First-principles data

Within PBEsol, the Σ25[001](710) STGB in BCC Mo (remark: not checked against measurements) is found to have a work of separation of the interface of 5.41 J/m^2.
Within r2SCAN+rVV10, the etch step (*N)2(*NH)SiCl + HF(g) → (*N)2(*NH)SiF + HCl(g) (HF replacing Cl) on β-Si3N4(0001) with NH2 and NH coverages of 6.0 and 6.0 nm⁻² (lateral cell size: 1.50 nm²) is found to have a r(Si–F) (newly formed bond, product) of 1.61 angstrom.
decomposition of adsorbed SiFN(CH3)2 to adsorbed N(CH3)2 and adsorbed SiF on Ni/Si-terminated NiSi(111) was studied in harmonic transition-state theory on r2SCAN+rVV10//rev-vdW-DF2 (remark: the same calculation in rev-vdW-DF2 missed its lab check on barriers), where its log10 of the reverse rate constant in s⁻¹ at 300 °C, per site at unit coverages equals 3.6.
Within LDA, TiO2 (anatase, 8 f.u.) with Ti partially replaced by 1 In and 1 Ta (relaxed to zero stress, lowest-energy configuration sampled) (remark: the same calculation in r2SCAN+rVV10 missed its lab check; these methods wrongly put other TiO2 phases below rutile) is found to have an energy with the rutile phase taken as zero of -9.7 meV per formula unit.
Ge at an interstitial site in diamond cubic Si (charge +1, spin 1/2, about C3v symmetry, nucleus: Si with 4 Si at 2.35 to 2.38 Å, 5.09 Å from the atom with the most spin) was studied in DD-PBE0 on HSE06 geometries (remark: this charge is never the stable one; probably depends on the cell's size; rough, as it's sensitive to the k-mesh; the isotropic part lacks core polarization), where its Fermi-contact hyperfine coupling a for silicon-29 equals -17.9 MHz and its anisotropic part b of the silicon-29 hyperfine interaction (where A∥ = a + 2b) equals -3.01 MHz.
Within r²SCAN, a free-standing [110] nanowire (d = 1.84 nm) of cubic Ir-Al compound IrAl in Pm-3m, #221 (84 atoms per unit cell, composition Al42Ir42, T = 300 K, transport along the wire axis) (remark: not checked against measurements; the k-mesh may miscount a channel) is found to have a ballistic conductance G with a rigid -0.2 eV shift of the Fermi level of 12.1 G₀, a ballistic conductance G with a rigid -0.1 eV shift of the Fermi level of 11.8 G₀, a ballistic conductance G with a rigid +0.1 eV shift of the Fermi level of 12.4 G₀ and a ballistic conductance G with a rigid +0.2 eV shift of the Fermi level of 13.1 G₀.
Within PBE0-D3(BJ)//ωB97X-D3(BJ), SnBr → Sn + Br (gas phase) (remark: not checked against measurements; an atom's spin-orbit lowering may be too small) is found to have a D_0 of 3.40 eV.
InGaZnO4 (R3m) with [Ti_Ga] = 4.9×10²⁰ cm⁻³ (4% of all Ga sites) (Ga and Zn on separate crystal planes, periodically arranged neutral dopants, cell fixed to the undoped r2SCAN one, spin-orbit interaction omitted) was studied in LAK on r2SCAN geometries (remark: the same calculation in HSE06 missed its lab check), where its Burstein–Moss shift of the undoped host at the same electron concentration in the rigid-band approximation equals 0.766 eV, its optical effective mass for the same electron doping modeled by a rigid Fermi-level shift in the undoped host equals 0.359 m_0 and its bare plasma energy for the same number of electrons in the rigid bands of the undoped host equals 1.37 eV.
wurtzite AlN with Zn on 8.33% of the cation sites and Zr on 8.33% of the cation sites ((0001) film at -2% biaxial strain, one quasi-random Al40Zn4Zr4N48 cell) was studied in LDA (remark: the same calculation in r2SCAN+rVV10 missed its lab check), where its εxx^∞ (x ⊥ c) equals 5.02 and its ε∞ (E ∥ c) equals 5.38.
Within r2SCAN + T-matrix and Boltzmann transport, interstitial F in zinc-blende GaAs in F-43m (charge -1, no free-carrier scattering, 1e20 defects/cm³) (remark: this method missed its lab check on dopants that give free carriers; the defect's scattering is probably a little low) is found to have a κph at T = 200 K of 33.0 W/(m K), a κph at T = 400 K of 19.1 W/(m K) and a κph at T = 600 K of 13.5 W/(m K).
H2O/MoSi2(10-11) (hexagonal phase, Si termination) was studied in rev-vdW-DF2, where its shortest adsorbate-to-substrate O–Si bond distance equals 2.05 angstrom and its length of the O–H bond in the adsorbed state equals 0.99 angstrom.
Within LDA, the polar Pca2₁ phase of HfO2 with 3.12 cat.% Mg and compensating vacancies on 1.56% of O sites ((111) epitaxial film, +3% biaxial strain, alloy modeled by one Hf31MgO63 SQS) (remark: not checked against measurements) is found to have a direction-averaged clamped-strain static permittivity of 26.0, an out-of-plane static dielectric constant at fixed strain of 25.4, an average ion-clamped dielectric constant ε∞ of 5.07, a κ along the long axis a (static, fixed strain) of 21.0, a static dielectric tensor component ε22 at constant strain of 29.2 and a low-frequency dielectric constant along [001], the polar axis, at constant strain of 27.7.
H diffusing outward at the Cu(100) surface (from the preferred subsurface site in the top 2.15 Å to the preferred adsorption site, at 1.7 H atoms per nm²) was studied in r2SCAN+rVV10 on rescaled rev-vdW-DF2 geometries, where its overall electronic energy barrier (w/o ZPVE) equals 0.33 eV.
The reaction O-H* + HfCl4 → O-HfCl3* + HCl (first ligand exchange) on hydroxylated MgO(111) with 13.1 bridging OH groups nm⁻² (0.91 nm² simulation cell) was studied in r2SCAN+rVV10, where its zero-point vibrational energy (ZPVE) correction to the barrier height, measured from the adsorbed state equals -0.15 eV, its ΔE_ZPE of the TS with respect to the separated reactants equals -0.09 eV, its zero-point energy correction to the adsorption energy before reaction equals 0.05 eV and its ΔE_ZPE of the overall reaction, from separated reactants to separated products equals -0.10 eV.
Within transition-state theory on ωB97M-V//r2SCAN+rVV10, (dimethylamino)dimethyl(3,3,3-trifluoropropyl)silane adsorbed on amorphous SiO2 surface bearing 4.1 OH groups per nm² (surface cell area 1.45 nm², p = 10 Pa) (remark: not checked against measurements; one patch of a glass that a learned potential made; the slab has a lower form) is found to have a log10 θeq of the intact molecule at 250 °C, neglecting reactions of -5.3.
AlN (wurtzite) ((0001) film, -3% biaxial strain, homogeneous polarization switching via the h-BN-like structure) was studied in PBEsol (remark: the same calculation in r2SCAN+rVV10 missed its lab check; real films switch at far lower fields), where its Ec (intrinsic, max. path slope, forward) equals 50.2 MV/cm and its intrinsic coercive field from the maximum slope of the switching path, backward equals 50.3 MV/cm.
A C atom (bonded to 3 H and C) of intact adsorbed EtOH on bare TiN(100) (coverage 0.86 per nm²) was studied in PBEsol ΔSCF on r2SCAN+rVV10 geometries (remark: its lab check passed, but had no case like this; the hole is probably overscreened in this small cell), where its C 1s core-level binding energy relative to EF (calibrated against one experimental peak) equals 286.28 eV.
Within transition-state theory on rev-vdW-DF2//r2SCAN+rVV10, the reaction O-H* + WF6 → O-WF5* + HF on amorphous HfO2 with 6.7 OH per nm² (1.19 nm² cell, gas at 10 Pa) (remark: this method missed its lab check on sticking probabilities; a higher saddle may lie on the way; a lower path may exist; includes a rearrangement of the surface; one patch of a glass that a learned potential made) is found to have a log10 of the net turnover frequency in s⁻¹ at 150 °C, neglecting competing reactions of 1.9, a log10 of the net turnover frequency in s⁻¹ at 250 °C, neglecting competing reactions of 3.7, a log10 of the net turnover frequency in s⁻¹ at 350 °C, neglecting competing reactions of 4.1 and a log10 of the net turnover frequency in s⁻¹ at 450 °C, neglecting competing reactions of 4.0.
Within rev-vdW-DF2//r2SCAN+rVV10, the reaction HCl(g) → Cl(surface) + 1/2 H2(g) on Cl/Pt(111) with 15.0 Cl atoms nm⁻² adsorbed on the originally clean surface (in-plane supercell area: 0.80 nm2) (remark: r2SCAN+rVV10 missed its lab check; a rebuilt layer, which a real surface needn't reach; r2SCAN+rVV10's magnetism here may be an artefact) is found to have a cumulative average reaction energy up to this coverage, starting from zero of -0.14 eV.
Re grown pseudomorphically on Pt(100) (1 monolayer) was studied in r2SCAN+rVV10, where its surface work function equals 5.53 eV, its minimum first-layer–substrate Pt distance equals 2.65 angstrom, its net atomic charge from Bader analysis, per first-layer atom equals 0.33 e, its abs(ms) per atom in the topmost layer, Hirshfeld partitioning equals 0.00 μB and its top-layer d-band centroid relative to the Fermi energy equals -0.95 eV.
An O atom (bonded to 3 In and 1 Zn; 3.16 Å from the defect) at interstitial H (charge -1; as a hydroxyl; nearest metals Zn at 2.3 Å, In at 2.5 Å, In at 2.6 Å, In at 3.0 Å and Ga at 3.5 Å) in amorphous InGaZnO4 of low density (5.53 g/cm³) was studied in LAK on r2SCAN geometries (remark: such values missed their lab check; a learned potential made the glass; metals trap two of the electrons, and in HSE06 such forms are almost never as stable as charge +1; includes a lasting rearrangement of the glass), where its oxygen-17 quadrupolar coupling C_Q equals 1.85 MHz.
An H atom (neighbours Zn at 1.68 Å (which has 3 O), Zn at 1.71 Å (3 O); nearest O at 2.60 and 2.87 Å) at an O vacancy holding one H (charge +1; as H on metal; the missing O was bonded to 2 Ga and 2 Zn; nearest metals Zn at 1.8 Å, Zn at 2.0 Å, Ga at 2.5 Å, Zn at 3.0 Å and Ga at 3.0 Å) in a-GaZnO (Ga:Zn = 1:1) was studied in r²SCAN (remark: such values missed their lab check, which had only other elements; a learned potential made the glass), where its ²H quadrupole coupling constant C_Q equals 0.060 MHz and its quadrupolar asymmetry equals 0.38.
Within rev-vdW-DF2//r2SCAN+rVV10, H2O2 adsorbed at the bare (110) facet of InP (coverage 0.68 per nm², reacted: split into O (on P) and OH2 (on In), 1 O-O and 1 O-H bonds opened and 1 O-H bond formed) (remark: the same calculation in r2SCAN+rVV10 missed its lab check; other products may be lower) is found to have a reactive adsorption energy relative to the gas-phase molecule (negative = exothermic) of -4.05 eV.
a 3-atom W cluster on θ-TaN(0001), with a full layer of NH in the places of the next N (lowest form found, unreacted with the surface) was studied in RPBE (remark: the same calculation in r2SCAN+rVV10 missed its lab check; rests on an intact structure that is metastable against reacting with the surface; an idealized termination), where its energy per atom to break the cluster up completely into isolated adatoms on the surface equals 0.86 eV, its adatom detachment energy (one atom, final state an isolated adatom) equals 2.09 eV, its formation energy per metal atom (reference: bulk metal) equals 3.22 eV and its average binding energy per atom of the supported cluster, free-atom reference (positive = bound) equals 4.44 eV.
The reaction AlCl2* + F* → Al vacancy + AlFCl2(g) at a top Al atom (originally bonded to 5 F) on α-AlF3(01-12) (CN = 5 site) (in-plane supercell area: 1.92 nm2) was studied in r2SCAN+rVV10 (remark: not checked against measurements; a state may be metastable), where its etch product desorption energy equals 4.61 eV.
the gas-phase reaction Zr(OMe)3(OEt) → ZrH(OMe)3 + MeCHO was studied in ωB97M-V//PBE0-D3(BJ) (remark: not checked against measurements), where its 298 K reaction enthalpy equals 225.4 kJ/mol, its ΔG_rxn at 298 K and 1 bar equals 178 kJ/mol, its ΔG_rxn at 500 K and 1 bar equals 142 kJ/mol and its ΔG_rxn at 700 K and 1 bar equals 105 kJ/mol.
Within LC-ωPBE-D3(BJ)/SMD//B3LYP-D4, the aqueous cleavage of the Si-O bond of Si(NHSiH3)(OSiH3)(OH)-OSiH3 (a cluster model of silicon oxynitride) by F⁻ (3 further explicit waters, etchant at 1 mol/L, associative path) (remark: this method missed its lab check) is found to have a Gibbs energy of activation at 25 °C taken as the largest increase from the reactants or any preceding minimum of 78.1 kJ/mol and a log10 of the Eyring rate constant per bond (s⁻¹) at 25 °C and 1 M etchant of -0.9.
the aqueous conversion of C6H8O7 (singlet, protonated at alcohol O and carboxyl O ×3) to C6H8O7 (singlet, closed by a hydrogen bond from an acidic OH to another of its oxygens, protonated at alcohol O and carboxyl O ×3) (ligand, in any protonation state: citrate) was studied in ωB97M-V/SMD//B3LYP-D4 with no outer waters (remark: not checked against measurements), where its ΔG° at 25 °C equals 4.2 kJ/mol.
Within PBE0-D3(BJ), gaseous InMe3(py) (py: pyridine) is found to have a central-atom-to-ligand In-C distance of 2.177 angstrom, a central-atom-to-ligand In-N distance of 2.402 angstrom, an IAO charge on the central In of 0.92 e and a Bader charge of the central In atom of 1.29 e.
the gas-phase dissociation Mo(CO)4(OH2) → Mo(CO)3(OH2) + CO was studied in ωB97M-V//ωB97X-D3(BJ) (remark: not checked against measurements), where its D_0 equals 1.43 eV.
Ru80P20 (amorphous) (amorphized by a melt-quench cycle) was studied in r2SCAN on PBEsol geometries (remark: a learned potential made the glass), where its rough relative contribution of ruthenium to the PDOS at the Fermi level equals 99 % and its rough relative contribution of phosphorus to the PDOS at the Fermi level equals 1 %.
Within PBEsol ΔSCF on r2SCAN geometries, Ru at an interstitial site in 4H-SiC (4H polytype, charge -2, atom: Ru with 4 C at 2.09 to 2.11 Å and 6 Si at 2.26 to 2.28 Å, part of the defect) (remark: such values missed their lab check, which had only other elements) is found to have a Ru 3d BE shift referenced to the ruthenium-on-silicon defect with charge 0 of -2.35 eV.